| formula | space group | theory | remark | directional harmonic mean hole mass ⟨1/m_h*⟩⁻¹ [m_e] |
|---|---|---|---|---|
| Zr3HfO8 | I-42m, no. 121 | DFT (PBE) | doubtful | 1.488 |